Computed values

Task: estimate the r²SCAN result for KB2P2 (Pmc21, orthorhombic).
Answer: plasma energy (minimum over polarisation directions) 0.98 eV, solar absorptance of a flat surface 53 %, Q_LSP (−ε′/ε″) at 633 nm 0.00, spectral reflectance at 633 nm 55 %, visible light transmittance of a film 10 nm thick 96 % and variation of reflectance R with polarisation at 633 nm 68 points